Pt2Zn3Ge2 (P63/mmc)
functional: r²SCAN
ε′(633 nm): -5.7
ε2 at 633 nm: 22

Sc4Pd2Ag (R-3m)
functional: r²SCAN
ε′(633 nm): -3.7
ε2 at 633 nm: 10

CaMg2In9 (P4/mmm)
functional: r²SCAN
ε′(633 nm): -35
ε2 at 633 nm: 15

LaCu4Al6 (P-6m2)
functional: r²SCAN
ε′(633 nm): -9.8
ε2 at 633 nm: 32

FePd6Cu (P4/mmm)
functional: r²SCAN
ε′(633 nm): -16
ε2 at 633 nm: 25

KLa4Te5 (Immm)
functional: r2SCAN+rVV10
ε′(633 nm): 2.8
ε2 at 633 nm: 3.3

SrRhPdGa2 (P4/nmm)
functional: r²SCAN
ε′(633 nm): -8.7
ε2 at 633 nm: 13

ThCrB4 (Pbam)
functional: r²SCAN
ε′(633 nm): 9.3
ε2 at 633 nm: 16